Ti₂AlN [P6₃/mmc, hexagonal], vanadium diffusing by the vacancy mechanism, on Al's site, paired with a vacancy of Al by RPBE on r²SCAN geometries (remark: not checked against measurements; an upper bound; activation energies built on it missed their lab check) → migration barrier (within the (001) plane) 0.85 eV, top of the highest hop in which the guest moves (above the lowest guest-vacancy pair) 0.75 eV
alpha-Al₂O₃, Al-site Ta (TaAl), charge +1, spin 1/2, about C1 symmetry, nucleus: Al with 6 O at 1.82 to 2.01 Å, 2.87 Å from the atom with the most spin by HSE06 → quadrupole coupling eQVzz/h of ²⁷Al -2.64 MHz, field-gradient asymmetry η 0.35, net spin on the atom (in its Voronoi cell) 0.006 electrons, net s spin on the atom (in its PAW sphere) 0.001 electrons, net p spin on the atom (in its PAW sphere) -0.001 electrons, net d spin on the atom (in its PAW sphere) 0.002 electrons
HfB2 [P6/mmm], F trapped at a vacancy of Hf, F next to 6 B and 2 Hf, including the vacancy's formation, F taken from F2 gas, removed Hf referred to the pure element by RPBE on rescaled r²SCAN geometries (remark: not checked against measurements) → solution energy (without zero-point energy) 4.84 eV, solution energy (with zero-point energy from r2SCAN) 4.87 eV
amorphous In-Zn oxide (In:Zn = 1:5), Zn atom (neighbours O at 1.95, 1.96 and 2.03 Å; H at 1.68 Å; nearest metal Zn at 2.98 Å; 1.68 Å from the defect) at an O vacancy holding one H (charge +1; as H on metal; the missing O was bonded to 2 In and 2 Zn; nearest metals Zn at 1.9 Å, In at 2.2 Å, In at 2.4 Å, Zn at 2.7 Å and Zn at 3.6 Å) by LAK ΔSCF on r²SCAN geometries (remark: not checked against measurements; a learned potential made the glass; without the cell's charged background, about 0.2 eV higher per unit of positive charge) → core-level Zn 2p binding-energy shift (relative to its element's mean in the defect-free film) 0.10 eV
second transition state for cleavage of the Si-N bond in the silicon nitride cluster model Si(OH)₃-NH₂ by aqueous HF₂⁻, no further explicit waters, etchant at 1 mol/L, associative path; at this point: H transfer by ωB97M-V/SMD//B3LYP-D4 → Si-N Wiberg bond order (bond to the leaving group) 0.74, intrinsic atomic orbital charge on the central Si 1.85 e, intrinsic atomic orbital charge on the leaving N -1.05 e
the reaction 2 MoCl5(g) + 10/3 (CH3)3CNH2(g) → Mo2N(s) + 10/3 CH3C(CH2)CH3(g) + 7/6 N2(g) + 10 HCl(g) by RPBE//rev-vdW-DF2 (remark: this method missed its lab check, putting depositions too far uphill) → electronic reaction energy 4.39 eV, reaction free energy with each gas at 1 bar (200 °C) -3.02 eV, reaction free energy with each gas at 1 bar (300 °C) -4.29 eV, reaction free energy with each gas at 1 bar (400 °C) -5.57 eV
Pt₂Si [I4/mmm, tetragonal], free-standing wire, 0.46 nm across and running along [110],, 6 atoms per repeat, as Pt4Si2 by RPBE on rescaled r²SCAN geometries (remark: this method missed its lab check on elements' work functions; partly reconstructed from the ideal cut) → work function 4.64 eV
gas-phase proton-transfer reaction In(CH₃O)₂Cl + CH₃OH → In(CH₃O)₃ + HCl by collision-limit rate theory on ωB97M-V//ωB97X-D3(BJ) (remark: this method missed its lab check on rates; no saddle was found, and the real rate may be far lower) → log10 of an upper bound on the rate constant in cm³ molecule⁻¹ s⁻¹ (100 °C, high-pressure limit) -23.6, log10 of an upper bound on the rate constant in cm³ molecule⁻¹ s⁻¹ (200 °C, high-pressure limit) -20.9, log10 of an upper bound on the rate constant in cm³ molecule⁻¹ s⁻¹ (300 °C, high-pressure limit) -19.1, log10 of an upper bound on the rate constant in cm³ molecule⁻¹ s⁻¹ (400 °C, high-pressure limit) -17.8